| Compound | Symmetry | Method | Result | expt. |
|---|---|---|---|---|
| tetragonal Sc₂TiSi₂ | P4/mbm | r²SCAN | site-averaged Ti spin moment (incl. induced contributions) 2.3 Bohr magnetons | - |
| tetragonal NaSnSbBr₆ | P4₂nm | r2SCAN+rVV10 | average volume of sodium atoms by Bader partitioning 9.6 Å³; average volume of tin atoms by Bader partitioning 23.3 Å³; average volume of antimony atoms by Bader partitioning 20.6 Å³; average volume of bromine atoms by Bader partitioning 41.1 Å³ | - |
| monoclinic Cs₂Cu₂AuBr₆ | C2/m | r2SCAN+rVV10 | Cu 3d PDOS at E_F (states/eV/Cu atom) 0.25; Au 5d PDOS at E_F (states/eV/Au atom) 0.49; Br 4p PDOS at E_F (states/eV/Br atom) 0.18 | - |
| Hg3Sb2Br2 | P-1 | r2SCAN+rVV10 | conduction-band effective mass at 8° from [1−10] 0.046 m0; conduction-band effective mass at 11° from [110] 0.81 m0; m_e* (⊥ ab) 3.1 m0 | - |
| tetragonal Sr₂PdPt₃In₄ | P-4m2 | r²SCAN | ω_p 4.52 eV; r.m.s. Fermi speed 6.28 ×10⁵ m/s; product of electrical resistivity ρ and carrier mean free path λ 15.8 ×10⁻¹⁶ Ω m²; lowest free-carrier plasma energy 3.35 eV; maximum plasma frequency 5.01 eV; resistivity–mean free path product along the best axis 12.6 ×10⁻¹⁶ Ω m² | - |
| rhombohedral Tl₄AgPu₃S₈ | R-3m | r2SCAN+rVV10 | Tl 6s electron count per atom (filled states) 1.9; occupied Tl 6s band centre relative to E_F -4.64 eV; Tl 6p electron count per atom (filled states) 0.9; Ag 4d electron count per atom (filled states) 9.8; occupied Ag 4d band centre relative to E_F -3.26 eV; Pu 6d electron count per atom (filled states) 2.2 | - |
| tetragonal calcium metagermanate | I4₁/a | r²SCAN | E_f -2.5 eV atom⁻¹ | CaGeO3 (triclinic, P-1): formation enthalpy = -1285.3 kJ/mol (298 K) |
| monoclinic Ti₄PtIn | C2/m | r²SCAN | interband imaginary permittivity ε″ at 0.5 eV 51; interband imaginary permittivity ε″ at 0.75 eV 46; interband imaginary permittivity ε″ at 1 eV 42; interband imaginary permittivity ε″ at 1.25 eV 36; interband imaginary permittivity ε″ at 1.5 eV 29; interband imaginary permittivity ε″ at 2 eV 22 | - |
| Y3Pd2Cu4 | C2/m | r²SCAN | λ at the reflectance dip 570 nm; R_min at the reflectivity dip 46 % | - |
| triclinic LiAl(IO₃)₄ | P-1 | r2SCAN+rVV10 | magnitude of the Al quadrupole coupling constant 3.37 MHz; maximum aluminum nuclear quadrupole resonance (NQR) frequency 0.943 MHz | - |
| orthorhombic TaPtTe₅ | Cmcm | HSE | bandgap calculated with spin–orbit coupling (SOC) 0.00 eV | - |
| MgZr2Pt | P4mm | r²SCAN | nearest-neighbour Mg–Pt distance 2.81 Å; nearest-neighbour Zr–Pt distance 2.81 Å; minimum Zr–Zr interatomic distance 3.13 Å | - |
| Au3Zn2 | Fdd2 | r²SCAN | ε′(633 nm) -13; ε″(633 nm) 23 | - |
| tetragonal Li₂PdF₆ | P4₂/mnm | r²SCAN | average Li Bader charge 0.92 e; average Pd Bader charge 1.91 e; average F Bader charge -0.63 e | - |
| C16H14Br2S2 | P1 | r2SCAN+rVV10 | E_f 0.0 eV atom⁻¹ | - |
| KNiAs | C2/m | HSE | calculated energy band gap 0.0 eV | - |
| monoclinic DyHoO₂Te | P2₁/m | r²SCAN | volume per atom 20 Å3/atom | - |
| ScZr3Al8 | R3m | r²SCAN | minimum Al–Al interatomic distance 2.65 Å; nearest-neighbour Zr–Al distance 3.10 Å; nearest-neighbour Sc–Al distance 3.12 Å | - |
| trigonal SrAlIO₆ | P-31c | r²SCAN | hull distance 0.0 meV per atom; cohesive energy 4.59 eV atom⁻¹; mass per unit volume 4.71 g/cm³; formation energy E_f calculated with spin–orbit coupling (SOC) -1.950 eV atom⁻¹ | - |
| Ge(IO3)4 | P-1 | HSE | calculated min. direct gap 4.54 eV; bandgap calculated with spin–orbit coupling (SOC) 4.24 eV; calculated SOC-corrected minimum direct gap 4.48 eV | - |
| infinite-layer SrCuO₂ | P4/mmm | r²SCAN | elastic tensor component C11 269 GPa; elastic tensor component C12 129 GPa; elastic tensor component C13 47.9 GPa; elastic tensor component C33 180 GPa; elastic tensor component C44 55.1 GPa; elastic tensor component C66 114 GPa | - |
| tetragonal Sc₅Ga₂Sn | I4/mcm | r²SCAN | Sn 5s electron count per atom (filled states) 1.4; occupied Sn 5s band centre relative to E_F -7.84 eV; Sn 5p electron count per atom (filled states) 3.5; occupied Sn 5p band centre relative to E_F -2.46 eV | - |
| triclinic C₁₆H₁₈ClNO₂S | P-1 | r2SCAN+rVV10 | hull distance 233 meV per atom; cohesive energy 4.75 eV atom⁻¹; mass per unit volume 1.44 g/cm³ | - |
| full-Heusler Co2ZrGa | Fm-3m | r²SCAN | interband imaginary permittivity ε″ at 0.5 eV 16; interband imaginary permittivity ε″ at 0.75 eV 13; interband imaginary permittivity ε″ at 1 eV 14; interband imaginary permittivity ε″ at 1.25 eV 15; interband imaginary permittivity ε″ at 1.5 eV 17; interband imaginary permittivity ε″ at 2 eV 17 | - |